{"compound": "orthorhombic ordered Ga₀.₈Al₀.₂Sb", "space_group": "#22", "system": "substitutional selenium impurity at the antimony site (site 3 of 3), 1 out of 15", "method": "hybrid DFT (HSE06)", "remark": "doubtful: it includes the strain energy of another functional's geometry", "ΔE_sub [eV]": -0.47}